Computed values

Calculations on an O vacancy holding one H (charge 0; as H on metal; the missing O was bonded to 2 In and 1 Zn; nearest metals In at 1.9 Å, In at 2.3 Å, Zn at 2.4 Å, In at 3.2 Å and Zn at 3.3 Å) in amorphous InGaZnO4 of low density (5.53 g/cm³) with HSE06 on r2SCAN geometries (remark: not checked against measurements; a learned potential made the glass; this form is never the stable one in HSE06) yield a standard deviation of the whole ESR pattern from In, Ga and H hyperfine splittings of 502.8 mT, a standard deviation of the whole ESR pattern from In, Ga and H hyperfine splittings (without the nucleus that adds most) of 20.7 mT and a participation ratio of the spin (as a share of a cell of about 170 atoms) of 0.025.